First-principles data

Formula; Symmetry; System; experiment; Functional; Result
LiAgS; F-43m; -; -; MACE-MPA-0 (machine-learned potential); minimum optical phonon frequency ω_min at the Γ point (imaginary modes negative) 113.5 cm⁻¹
BaSi2; P6/mmm; uniaxial strain ∥ [11-20]: +1%, transverse dimensions constant; unstrained BaSi2 (phase not stated): band gap 1.3 eV (approximate value); BEEF-vdW; calculated band gap Eg 0.00 eV
CaMg2NBi; P4/mmm; -; -; PET-OMAD-S (machine-learned potential); ΔEf -0.75 eV/atom
In2H2I3Br; Fmm2; -; -; PET-OMat-S (machine-learned potential); average volume per atom 33.9 Å³/atom